Computed values

| Crystal | Case | Functional | Remark | Result |
|---|---|---|---|---|
| HCl adsorbed on α-cristobalite SiO₂(101) with 4.9 F per nm² | molecularly adsorbed at 0.61 per nm² | r²SCAN+rVV10 | - | minimum non-bonding separation of adsorbate H from surface F 2.33 angstrom; largest Δd(Cl-H) on adsorption 0.005 angstrom |
| MgCp2 adsorbed on fluorinated α-Al2O3(0001), with 15.3 bridging F per nm² | molecularly adsorbed at 0.73 per nm² | r²SCAN+rVV10 | - | minimum non-bonding separation of adsorbate H from surface F 2.55 angstrom |
| Hf(OtBu)4 adsorbed on β-Si3N4(0001) with 6.0 F and 6.0 NH per nm² | coverage 0.67 per nm², intact | r²SCAN+rVV10 | - | minimum non-bonding separation of adsorbate H from surface F 2.36 angstrom; largest Δd(Hf-O) on adsorption 0.029 angstrom; largest Δd(C-O) on adsorption 0.012 angstrom |
| HCl on 1 ML F-capped Si(111) (one F atop each top Si) | molecularly adsorbed at 0.87 per nm² | r²SCAN+rVV10 | an idealized termination | minimum non-bonding separation of adsorbate H from surface F 2.23 angstrom; largest Δd(Cl-H) on adsorption 0.002 angstrom |